wurtzite-type Al0.67Sc0.33N with yttrium substituted on 8.33% of the cation sites, uniform switching path through layered-hexagonal, (0001) film, ε_biax = -3%, one quasirandom Al28Sc16Y4N48 cell
functional: r2SCAN+rVV10
remark: not checked against measurements
polarisation switching barrier: 399.3 meV per formula unit
energy of the switched state referenced to the as-built state, dopants staying on the same sites: 7.1 meV per formula unit

wurtzite GaN with Zn on 12.5% of the cation sites and Hf on 12.5% of the cation sites, stress-free, one quasi-random Ga36Zn6Hf6N48 cell, lowest unconstrained path found for polarization reversal in 48 formula units
functional: r2SCAN
remark: not checked against measurements
polarisation switching barrier: 87.5 meV per formula unit

Mg and Ti co-doped wurtzite AlN (25% and 25% of cation sites, respectively), stress-free, one Al24Mg12Ti12N48 SQS, most favourable unconstrained ferroelectric reversal path identified in a cell of 48 f.u.
functional: PBEsol
remark: not checked against measurements; its saddle is one of uniform reversal
polarisation switching barrier: 23.6 meV per formula unit

wurtzite AlN with In on 33.3% of the cation sites, (0001) film at -1% biaxial strain, one quasi-random Al32In16N48 cell, uniform polarization reversal through the layered hexagonal structure
functional: PBEsol
remark: not checked against measurements
polarisation switching barrier: 561.0 meV per formula unit
energy of the switched state referenced to the as-built state, dopants staying on the same sites: -0.2 meV per formula unit
ferroelectric polarization P_s along c, half of the total reversal 2P_s: 130.1 μC/cm2

Al-substituted polar orthorhombic ZrO2 with Al on 12.5% of cation sites and 3.12% of the O sites vacant to compensate it, stress-free, one Zr28Al4O62 SQS, most favourable unconstrained ferroelectric reversal path identified in a cell of 32 f.u.
functional: r2SCAN
remark: not checked against measurements; the polar phase is strongly distorted
polarisation switching barrier: 97.4 meV per formula unit

polar orthorhombic (Pca21) HfO2 with Zr on 50% of the cation sites, with the dopants filling adjacent cation planes in turn, normal to the polar phase's b axis, stress-free, Hf16Zr16O64 cell, uniform polarization reversal with the polar and spacer layers swapping roles
functional: PBEsol
remark: not checked against measurements; another path to the same state is lower
polarisation switching barrier: 97.8 meV per formula unit

polar o-ZrO2 with 6.25% of the cations replaced by Ge, stress-free, one Zr30Ge2O64 SQS, most favourable unconstrained ferroelectric reversal path identified in a cell of 32 f.u.
functional: HSE06 on r2SCAN+rVV10 geometries
remark: not checked against measurements; the path passes a structure below both polar states
polarisation switching barrier: 4.7 meV per formula unit

polar orthorhombic (Pca21) HfO2 with Al on 6.25% of the cation sites and compensating vacancies on 1.56% of the O sites, (111) film at -1% biaxial strain, one quasi-random Hf30Al2O63 cell, uniform polarization reversal with oxygen crossing the cation planes, through Pbcm
functional: LDA
remark: not checked against measurements
polarisation switching barrier: 140.4 meV per formula unit
energy of the switched state referenced to the as-built state, dopants staying on the same sites: 8.7 meV per formula unit
ferroelectric polarization P_s along c, half of the total reversal 2P_s: 70.6 μC/cm2

wurtzite Zn0.67Mg0.33O:Ti with 2.08% cation-site substitution and 2.08% of cation sites vacant for charge compensation, unstressed, one Zn30Mg16TiO48 SQS, uniform polarity inversion across the flat-layer hexagonal state
functional: LDA
remark: not checked against measurements
polarisation switching barrier: 33.8 meV per formula unit
energy of the switched state referenced to the as-built state, dopants staying on the same sites: 4.9 meV per formula unit
ferroelectric polarization P_s along c, half of the total reversal 2P_s: 81.7 μC/cm2

La-substituted polar orthorhombic Hf0.5Zr0.5O2 with La on 6.25% of cation sites and 1.56% of the O sites vacant to compensate it, uniform cation-plane-crossing switching path through Pbcm (oxygen crosses), (111) film, ε_biax = -2%, one quasirandom Hf15Zr15La2O63 cell
functional: HSE06 on r2SCAN+rVV10 geometries
remark: not checked against measurements
polarisation switching barrier: 152.0 meV per formula unit

wurtzite ZnO with Mg on 33.3% of the cation sites, (0001) film at +3% biaxial strain, one quasi-random Zn32Mg16O48 cell, lowest unconstrained path found for polarization reversal in 48 formula units
functional: r2SCAN+rVV10
remark: not checked against measurements
polarisation switching barrier: 44.6 meV per formula unit

wurtzite-type Al0.67Sc0.33N with lanthanum substituted on 8.33% of the cation sites, unstressed, one Al28Sc16La4N48 SQS, uniform polarity inversion across the flat-layer hexagonal state
functional: PBEsol
remark: not checked against measurements
polarisation switching barrier: 113.9 meV per formula unit
energy of the switched state referenced to the as-built state, dopants staying on the same sites: 10.7 meV per formula unit
ferroelectric polarization P_s along c, half of the total reversal 2P_s: 102.5 μC/cm2